Relaxed structures from a DFT study of Ru substituting for Ni at the Σ5 (210)[001] symmetric tilt grain boundary in fluorite NiSi2

They can include metastable forms and reference structures, such as a clean host or a free molecule. Learned potentials proposed many of the starting structures, and made any amorphous part.

A slab (Ni83RuSi168), relaxed in r2SCAN with the first 42 atoms held:
252
Lattice="10.7722 0 0 5.3861 12.0437 0 0 0 38.74" pbc="T T F"
Si 4.012 5.509 17.195
Si 6.872 5.541 17.186
Si 9.374 5.605 17.165
Si 12.158 5.59 17.237
Si 12.091 11.531 17.195
Si 6.681 11.626 17.165
Si 9.465 11.612 17.237
Si 14.951 11.562 17.186
Ni 5.518 3.776 17.561
Ni 10.69 3.77 17.592
Ni 7.997 9.792 17.592
Ni 13.597 9.798 17.561
Si 9.658 1.778 18.172
Si 6.965 7.8 18.172
Si 6.601 1.78 18.279
Si 3.908 7.803 18.279
Si 2.777 2.06 18.673
Si 10.856 8.082 18.673
Si 12.164 4.05 19.293
Si 4.039 4.059 19.288
Ni 2.717 5.968 19.281
Si 9.471 10.072 19.293
Si 12.118 10.081 19.288
Ni 10.796 11.989 19.281
Si 9.286 4.133 19.361
Si 6.593 10.155 19.361
Si 6.804 3.947 19.474
Si 14.883 9.969 19.474
Ni 10.624 0.05 19.753
Ni 7.931 6.073 19.753
Si 1.223 1.742 20.458
Si 4.324 1.721 20.476
Ni 6.716 1.801 20.549
Si 9.167 1.834 20.487
Si 12.403 7.743 20.476
Ni 4.023 7.823 20.549
Si 9.302 7.764 20.458
Si 6.474 7.856 20.487
Ni 10.736 3.636 21.116
Ni 8.043 9.658 21.116
Ni 5.267 3.76 21.173
Ni 13.346 9.782 21.173
Si 9.52 1.738 6.506
Si 6.824 7.758 6.504
Si 1.124 2.018 6.761
Si 9.197 8.045 6.765
Ni 8.14 5.954 7.134
Ni 5.448 11.974 7.134
Si 9.702 4.137 7.476
Si 6.626 4.196 7.546
Si 7.012 10.156 7.475
Si 14.703 10.218 7.546
Si 4.104 4.177 7.628
Si 12.181 10.2 7.629
Ni 12.177 4.111 7.696
Ni 9.491 10.137 7.698
Ni 8.04 2.372 8.14
Ni 5.345 8.393 8.14
Ni 2.89 2.254 8.2
Ni 10.968 8.275 8.201
Si 4.144 0.371 8.549
Si 12.222 6.392 8.547
Si 6.7 0.513 8.589
Si 4.006 6.534 8.588
Si 1.444 0.541 8.796
Si 9.412 0.558 8.762
Si 6.718 6.58 8.763
Si 9.523 6.562 8.796
Ni 5.396 4.84 9.511
Ni 10.765 4.782 9.514
Ni 8.072 10.804 9.513
Ni 13.475 10.862 9.511
Si 1.412 3.007 9.84
Si 9.492 9.029 9.841
Si 4.096 2.992 9.95
Si 6.74 3.008 9.897
Si 9.415 2.985 9.893
Si 4.047 9.03 9.897
Si 6.721 9.007 9.892
Si 12.175 9.014 9.95
Ni 5.425 1.17 10.506
Ni 13.505 7.191 10.505
Ni 10.795 1.21 10.556
Ni 8.102 7.232 10.556
Si 4.046 5.434 11.183
Si 6.763 5.443 11.183
Si 9.431 5.427 11.173
Si 12.163 5.43 11.153
Si 6.738 11.449 11.173
Si 9.47 11.452 11.153
Si 12.126 11.457 11.183
Si 14.842 11.465 11.183
Ni 8.087 3.613 11.746
Ni 5.394 9.635 11.745
Ni 2.725 3.622 11.783
Ni 10.805 9.644 11.783
Si 1.364 1.84 12.32
Si 4.074 1.803 12.29
Si 6.75 1.801 12.295
Si 9.445 1.827 12.321
Si 4.057 7.823 12.295
Si 6.752 7.849 12.321
Si 12.153 7.825 12.29
Si 9.443 7.862 12.32
Ni 2.722 0.043 12.956
Ni 8.095 0.037 12.976
Ni 5.401 6.058 12.976
Ni 10.801 6.065 12.956
Si 6.739 4.249 13.522
Si 9.456 4.261 13.516
Si 6.763 10.283 13.516
Si 14.818 10.271 13.522
Si 4.059 4.248 13.58
Si 12.138 4.256 13.564
Si 9.445 10.278 13.564
Si 12.139 10.27 13.58
Ni 5.411 2.419 14.075
Ni 10.779 2.452 14.101
Ni 13.491 8.441 14.075
Ni 8.085 8.474 14.101
Si 1.38 0.691 14.746
Si 9.431 0.666 14.744
Si 6.738 6.688 14.744
Si 9.459 6.713 14.746
Si 6.758 0.647 14.754
Si 4.041 0.673 14.777
Si 4.065 6.668 14.754
Si 12.12 6.695 14.777
Ni 8.099 4.905 15.271
Ni 5.405 10.926 15.271
Ni 2.703 4.898 15.369
Ni 10.783 10.92 15.369
Si 4.08 3.054 15.939
Si 6.774 3.056 15.856
Si 9.423 3.098 15.858
Si 4.08 9.078 15.856
Si 6.73 9.12 15.858
Si 12.16 9.076 15.939
Si 12.106 3.088 15.955
Si 9.413 9.11 15.955
Ni 2.688 1.305 16.554
Ni 8.097 1.273 16.565
Ni 5.403 7.295 16.564
Ni 10.768 7.327 16.555
Si 12.158 5.449 21.509
Si 4.002 5.647 21.493
Si 9.466 11.469 21.505
Si 12.079 11.668 21.485
Si 9.383 5.471 21.588
Si 6.691 11.492 21.587
Si 6.713 5.463 21.667
Si 14.79 11.485 21.667
Ni 2.72 1.212 22.194
Ni 10.795 7.236 22.2
Ni 8.153 1.228 22.423
Ni 5.465 7.249 22.419
Si 1.361 3.01 22.838
Si 6.719 3.006 22.789
Si 9.434 9.033 22.843
Si 14.8 9.021 22.784
Si 4.016 3.035 22.881
Si 9.46 3.026 22.93
Si 6.77 9.044 22.933
Si 12.096 9.053 22.879
Ni 8.103 4.833 23.446
Ni 2.673 4.867 23.367
Ni 5.411 10.847 23.442
Ni 10.751 10.89 23.363
Si 1.39 0.591 24.011
Si 4.037 0.622 24.012
Si 9.468 6.618 24.021
Si 12.119 6.639 24.012
Si 6.733 0.596 24.078
Si 9.473 0.588 24.103
Si 4.047 6.612 24.078
Si 6.775 6.616 24.109
Ni 5.383 2.399 24.65
Ni 13.47 8.412 24.648
Ni 10.853 2.379 24.67
Ni 8.155 8.41 24.69
Si 4.047 4.216 25.216
Si 6.738 4.187 25.245
Si 9.472 4.186 25.234
Si 12.155 4.213 25.218
Si 6.762 10.21 25.247
Si 9.463 10.243 25.216
Si 12.134 10.237 25.19
Si 14.818 10.201 25.234
Ni 10.805 5.999 25.796
Ni 8.102 12.028 25.792
Ni 5.388 5.985 25.864
Ni 13.474 12.005 25.863
Si 9.454 1.756 26.438
Si 12.149 7.791 26.447
Si 1.379 1.758 26.464
Si 4.067 1.773 26.455
Si 6.736 1.777 26.458
Si 4.044 7.791 26.478
Si 6.747 7.78 26.46
Si 9.487 7.789 26.459
Ni 8.119 3.545 26.993
Ni 2.725 3.571 27.001
Ni 5.397 9.577 27.017
Ni 10.83 9.601 26.984
Si 9.412 5.397 27.589
Si 12.171 5.394 27.601
Si 6.722 11.412 27.59
Si 9.459 11.39 27.576
Si 4.058 5.371 27.699
Si 6.781 5.368 27.661
Si 12.151 11.373 27.668
Si 14.82 11.367 27.677
Ni 5.404 1.115 28.207
Ni 10.771 1.127 28.193
Ni 8.119 7.191 28.186
Ni 13.468 7.209 28.238
Si 1.323 2.945 28.81
Si 9.429 8.989 28.797
Si 4.011 2.893 28.899
Si 6.796 2.901 28.909
Si 9.445 2.922 28.862
Si 6.742 8.947 28.88
Si 12.119 8.992 28.886
Si 4.073 9.007 28.972
Ni 10.771 4.771 29.23
Ni 8.082 10.784 29.23
Ni 13.476 10.782 29.42
Ru 5.397 4.747 29.492
Si 3.955 0.514 29.99
Si 6.821 0.547 30.019
Si 12.053 6.531 30.013
Si 9.485 0.511 30.115
Si 4.077 6.634 30.089
Si 6.822 6.622 30.125
Si 1.213 0.386 30.21
Si 9.321 6.449 30.213
Ni 2.524 2.244 30.58
Ni 10.666 8.314 30.56
Ni 8.188 2.343 30.651
Ni 5.47 8.425 30.684
Si 9.586 4.128 31.19
Si 12.025 4.134 31.175
Si 6.9 10.155 31.201
Si 9.345 10.159 31.167
Si 3.917 4.035 31.346
Si 12.115 10.109 31.26
Ni 10.757 11.964 31.617
Ni 13.41 5.948 31.7
Si 6.506 1.879 32.091
Si 3.829 7.911 32.163
Si 4.109 1.766 32.257
Si 12.217 7.86 32.257
